Calculated properties

| Compound | Space group | System | Method | Result |
|---|---|---|---|---|
| AuCu3-type LaPb₃ | - | - | r2SCAN meta-GGA | theoretical density 10.43 g/cm³; crystal binding energy relative to isolated atoms 3.65 eV per atom; D(EF) 0.737 per eV per atom |
| gallium sulfide GaS | R-3m | - | r2SCAN meta-GGA | magnetization M 0.00 μB per atom |
| scandium beryllium silicide ScBeSi | P6₃/mmc | (10-12) surface | r2SCAN+rVV10 | workfunction 4.20 eV |
| ScWC2 | R-3m | - | linear response in r2SCAN | λe-ph 1.55 |